ZnHgS$_2$ (Cm, monoclinic), at a temperature of 300 K by r²SCAN => lattice thermal conductivity (a) 1.2 W/(m K), lattice thermal conductivity (b) 1.9 W/(m K), lattice thermal conductivity (c) 0.98 W/(m K)